Computed values

Compound  Space group  System  Method  Remark  Formation energy [eV]
C15 CaAl₂  Fd3̄m, #227  Al_Ca[0] center, Al-rich environment, 24 atoms per supercell  PET-MAD-S 1.6 (machine-learned potential)  -  0.71
half-Heusler titanium cobalt antimonide  -  V_Co[0] center, 24 atoms per supercell, pure elements as reference  r2SCAN  -  2.13
CdZnTe₂  P3m1, #156  V_Te[0] center (next to 1 Cd and 3 Zn), 36 atoms per supercell, pure elements as reference  PBE  -  2.58
CoNi₃Al₄  Im3̄m, #229  Ni_Al[0] center, 32 atoms per supercell, pure elements as reference  PBEsol  -  1.02
m-hafnium dioxide  -  Hfᵢ[0] center, O-rich environment, 24 atoms per supercell  PBE  -  16.42
SnSiC₂  P3m1, #156  Hᵢ[0] center, 32 atoms per supercell, pure elements as reference  PBEsol  -  2.01
Si₃Ge₃N₈  Pm, #6  V_Si[0] center (site 3 of 3), 28 atoms per supercell, pure elements as reference  PBE+D3(BJ)  doubtful: it includes the strain energy of another functional's geometry  11.38
β-pyrochlore CsOs₂O₆  -  Csᵢ[0] center, 36 atoms per supercell, pure elements as reference  rev-vdW-DF2  doubtful: it includes the strain energy of another functional's geometry  0.94
In₂AsSb  P3m1, #156  Sbᵢ[0] center, 36 atoms per supercell, pure elements as reference  PET-OMat-S (machine-learned potential)  -  2.08
Sc₂AlN₃  I4/mmm, #139  Al_Sc[0] center, 30 atoms per supercell, pure elements as reference  PBEsol  doubtful: it includes the strain energy of another functional's geometry  1.99
Ga₄Al₂P₅N  C2, #5  V_Ga[0] center (next to 4 P), 36 atoms per supercell, pure elements as reference  AM05  doubtful: it includes the strain energy of another functional's geometry  4.00
γ-gallium(II) selenide  R3m, #160  V_Ga[0] center (site 2 of 2), Se-rich environment, 28 atoms per supercell  r2SCAN+D3(BJ)  doubtful: it includes the strain energy of another functional's geometry  1.84
AlCu  R-3m  neutral Cu vacancy, 32-atom cell, Al-rich  PBE+D3(BJ)  doubtful: it includes the strain energy of another functional's geometry  0.98
TiZnTe₄  P2/m, #10  V_Zn[0] center, 24 atoms per supercell, pure elements as reference  PET-OMAD-S (machine-learned potential)  -  0.90
In₂Al₃P₅  Cm, #8  Al_In[0] center (site 1 of 2), 30 atoms per supercell, pure elements as reference  PET-MAD-S 1.6 (machine-learned potential)  -  -0.87
Fe₂S₃ (iron sesquisulfide)  R3̄c, #167  Hᵢ[0] center, Fe-rich environment, 30 atoms per supercell  MACE-MPA-0 (machine-learned potential)  -  0.64
Mg₃Zn₂S₅  I4/mmm, #139  V_S[0] center (next to 5 Mg and 1 Zn), 50 atoms per supercell, pure elements as reference  PET-MAD-S 1.6+D3(BJ) (machine-learned potential)  -  3.59
Al₄P₃Sb  Cm, #8  P_Al[0] center (site 4 of 4), 32 atoms per supercell, pure elements as reference  PBEsol  -  2.81
Ge₃SSeTe  Cm, #8  Oᵢ[0] center, 24 atoms per supercell, pure elements as reference  PBEsol  -  -0.51
InGaAs₂  P4̄m2, #115  Asᵢ[0] center, 24 atoms per supercell, pure elements as reference  PBEsol  -  2.53
MoCrC₂  P6₃/mmc, #194  V_Cr[0] center, 32 atoms per supercell, pure elements as reference  r2SCAN+rVV10  doubtful: it includes the strain energy of another functional's geometry  5.52
MgCd2STe2  I-4m2  neutral Te-on-Cd antisite, 30-atom cell, from the pure elements  r2SCAN  doubtful: it includes the strain energy of another functional's geometry  2.77
AlGa₃PAs₂Sb  P1, #1  V_P[0] center, 32 atoms per supercell, pure elements as reference  PBEsol  -  3.15
CdZn3O4  P3m1  neutral O vacancy (site 2 of 4), 32-atom cell, from the pure elements  PBEsol  -  3.95
HfZrSi₂O₈  I4̄m2, #119  Hf_Si[0] center (site 1 of 2), 36 atoms per supercell, pure elements as reference  WC  doubtful: it includes the strain energy of another functional's geometry  0.79
GeSi2  P-3m1  neutral Si-on-Ge antisite, under +1% of biaxial strain in the (0001) plane ({111} on the underlying cubic axes), 24-atom cell, Si-rich  PBE  doubtful: it includes the strain energy of another functional's geometry  0.01
tetragonal TlInSe2  I4/mcm  neutral Tl-on-In antisite, 32-atom cell, from the pure elements  PBEsol  -  1.00
WMoSe₄  P6̄m2, #187  V_Se[0] center (next to 3 W), 24 atoms per supercell, pure elements as reference  PET-OMat-S (machine-learned potential)  doubtful: it includes the strain energy of another functional's geometry  3.24
Ga3P2As  I-4m2  neutral Ga vacancy (next to 4 P), 30-atom cell, from the pure elements  PBE  doubtful: it includes the strain energy of another functional's geometry  3.82
HfZrO₄ (HZO)  P4̄m2, #115  V_O[0] center (next to 2 Zr), 24 atoms per supercell, pure elements as reference  MACE-MPA-0+D3(BJ) (machine-learned potential)  -  5.84
Y₂ScAlO₆  P6̄m2, #187  V_O[0] center (next to 3 Sc), 30 atoms per supercell, pure elements as reference  MACE-MPA-0 (machine-learned potential)  -  6.54
Zn5SSe4  Cm  neutral Se vacancy (site 1 of 4), 30-atom cell, from the pure elements  PBE  -  3.37